Simulation summary

In the lab, Al2O3 (R-3c) shows a density of 3.9 g/cm³ (corundum, sapphire) and a cohesive energy of 6.38 eV per atom (rhombohedral, atomization enthalpy at 298 K, thermochemical cycle). We ran r2SCAN on α-aluminum(III) oxide and found that its mass per unit volume is 3.99 g cm⁻³, its decomposition energy ΔEd (compound minus competing phases) is -314 meV/atom and its cohesion energy is 6.45 eV atom⁻¹.
When Mn4 Sn1 Te2 in I4/mmm, #139 is calculated with r2SCAN+rVV10, the mass per unit volume is 5.49 g cm⁻³, the decomposition energy ΔEd (compound minus competing phases) is 80 meV/atom and the cohesion energy is 3.47 eV atom⁻¹.
We ran r2SCAN+rVV10 on Al1 As1 H2 O5 in Cm, #8 and found that its mass per unit volume is 3.99 g cm⁻³ and its cohesion energy is 4.61 eV atom⁻¹.
When O3 Ra1 Ti1 in R3m, #160 is calculated with r2SCAN, the cell volume per atom is 13.9 Å³/atom.
We ran r2SCAN on Bi1 Pt3 Se5 in P31m, #157 and found that its formation energy is -0.43 eV atom⁻¹.
When Li1 Lu1 Te2 in R-3m, #166 is calculated with HSE06, the computed Eg^dir is 3.17 eV.
We ran PBE on B6 Dy2 Ni1 in P4/mbm, #127 and found that its mass per unit volume is 7.74 g cm⁻³, its decomposition energy ΔEd (compound minus competing phases) is 51 meV/atom and its D(EF) is 0.28 per eV per atom.
When double perovskite LiLa2TaO6 is calculated with HSE06, the computed Eg^dir is 5.67 eV, the mass per unit volume is 7.20 g cm⁻³ and the decomposition energy ΔEd (compound minus competing phases) is 9 meV/atom.
When Cr1 F6 K2 Mn1 in I4/mmm, #139 is calculated with r2SCAN, the magnetic moment per atom is 0.40 Bohr magnetons per atom.
We ran derived from the RPA on formation and cohesion (on PBEsol's orbitals) on CuBS2 in I-42d and found that its formation energy per sulfur atom in the random phase approximation is -0.97 eV.
We ran r2SCAN+rVV10 on Cl4 O1 Ta1 Tl1 in C2/m, #12 and found that its formation energy is -1.87 eV atom⁻¹.
When Au1 Bi2 Na6 in P6_3/mcm, #193 is calculated with r2SCAN, the formation energy is -0.31 eV atom⁻¹.
We ran RPBE against the same mixture on 1T-Li2MnO2 (compare: mixture) and found that its energy above the competing-phase mixture (RPBE) is 125 meV/atom.
We ran r2SCAN+U on Co1 Cu2 O3 in Pmmn, #59 and found that its mass per unit volume is 6.38 g cm⁻³ and its decomposition energy ΔEd (compound minus competing phases) is 43 meV/atom.
When Al3 Pt1 in Cmcm, #63 is calculated with the RPA on formation and cohesion (on PBEsol's orbitals), the random-phase-approximation (RPA) formation energy is -0.68 eV atom⁻¹.
We ran r2SCAN+rVV10 on As2 Sb3 Sc1 U2 in I4/mmm, #139 and found that its magnetic moment per atom is 0.00 Bohr magnetons per atom.
We ran r2SCAN+rVV10 on Ta3 Te2 in I4/mmm, #139 and found that its cell volume per atom is 22.3 Å³/atom.
When Ba2 Ga1 Nb1 O6 in P6_3/mmc, #194 is calculated with r2SCANh, the magnetic moment per atom is 0.00 Bohr magnetons per atom.
We ran r2SCAN on K5 Mo2 S10 Sc3 in C2/m, #12 and found that its cell volume per atom is 22.3 Å³/atom.
We ran r2SCAN with spin-orbit coupling in second variation on Ag1 Ca3 O6 Ru1 in R-3c, #167 and found that its μ_orb of the most magnetic atom (r2SCAN) is -0.014 μ_B.
When Cs2Se in Pbca (gap: HSE06) is calculated with the Bethe-Salpeter equation (on r2SCAN's bands, from HSE06's gap), the first bright exciton energy (based on the HSE06 gap) is 2.38 eV.
When Mg(OH)2·H2O in Cc, #9 is calculated with r2SCAN, the mass per unit volume is 1.95 g cm⁻³, the decomposition energy ΔEd (compound minus competing phases) is 33 meV/atom and the cohesion energy is 3.97 eV atom⁻¹.
When CoOs in P4/mmm is calculated with r2SCAN, the cell volume per atom is 12.4 Å³/atom.
When Cs2 Re1 Se4 in Pnma, #62 is calculated with r2SCAN+rVV10, the formation energy is -0.84 eV atom⁻¹.
When CsRb3F4 in Pm-3m is calculated with PBE, the formation energy is -2.63 eV atom⁻¹.
We ran r2SCAN+rVV10 on Cu2 Mo1 Se4 in I-42m, #121 and found that its formation energy is -0.39 eV atom⁻¹.
When F6 Hf2 N1 Na1 in C2/m, #12 is calculated with HSE06, the computed Eg^dir is 5.46 eV, the computed SOC-corrected band gap is 5.44 eV, the mass per unit volume is 7.17 g cm⁻³ and the decomposition energy ΔEd (compound minus competing phases) is 82 meV/atom.
When Ba1 La1 P1 S1 in Pnma, #62 is calculated with r2SCAN+rVV10, the magnetic moment per atom is 0.00 Bohr magnetons per atom.
We ran r2SCAN+U on Co1 Cr1 Mn1 O4 in C2/c, #15 and found that its magnetic moment per atom is 0.57 Bohr magnetons per atom.
When Lu2 Mn6 O9 in Cmc2_1, #36 is calculated with r2SCAN+U, the cell volume per atom is 11.6 Å³/atom.
When RbY2H7 in P-3m1 is calculated with PBE, the computed Eg^dir is 0.79 eV.
We ran rev-vdW-DF2 on germanous chloride in Fdd2, #43 and found that its magnetic moment per atom is 0.00 Bohr magnetons per atom.